At the r2SCAN+rVV10 with HSE06 band edges level, SrS(100) on a TiNiSn(110) substrate, fit 2 shows a valence band offset ΔEv (positive if lower in TiNiSn) of -2.41 eV and a conduction band offset ΔEc (positive if lower in TiNiSn) of 0.413 eV.

At the r2SCAN+rVV10 with HSE06 band edges level, CaF2(111) on a BAs(111)A substrate, fit 3 shows a valence band offset ΔEv (positive if lower in BAs) of -6.07 eV and a conduction band offset ΔEc (positive if lower in BAs) of 1.67 eV.

According to r2SCAN+rVV10, a BaO2(001)/LaP(100) junction has a work per unit area to separate the interface into two free surfaces of 1.75 J m⁻², a minimum interfacial distance of 1.62 angstrom and an interface dipole barrier of -0.349 eV.

According to r2SCAN+rVV10 with HSE06 band edges, cubic CdS(110) on a ZnTe(110) substrate has a valence band offset ΔEv (positive if lower in ZnTe) of -1.27 eV and a conduction band offset ΔEc (positive if lower in ZnTe) of -1.20 eV.

According to r2SCAN+rVV10, a V3Si(111)/hexagonal GaN(0001)A junction (remark: this method failed a lab check: work of separation) has a work per unit area to separate the interface into two free surfaces of 4.34 J m⁻².

According to r2SCAN+rVV10, a Ca2Al2O5(110)/SrO2(001) junction has a work per unit area to separate the interface into two free surfaces of 0.866 J m⁻², a minimum interfacial distance of 1.73 angstrom and an interface dipole barrier of -1.20 eV.

At the r2SCAN+rVV10 level, a TiH2(101)/BeS(110) junction (remark: this method failed a lab check: work of separation) shows a work per unit area to separate the interface into two free surfaces of 0.439 J m⁻².

According to r2SCAN, Bi2ReO6 (I4/mmm) has a ρ_calc of 9.90 g/cc, an energy relative to the most stable decomposition products of 24 meV/atom, an E_coh of 4.77 eV/atom and an electronic density of states at the Fermi level N(EF) of 0.25 per eV per atom.